compound; symmetry; measured; method; result
kesterite-type copper zinc tin selenide; -; band gap = 1.0 eV (tetragonal); HSE06; calculated bandgap energy 0.88 eV
RbNbTeO6; Ima2, #46; -; r²SCAN; "density 4.88 g/cm^3; ΔE vs. competing phases -94 meV/atom; cohesive energy 5.01 eV per atom"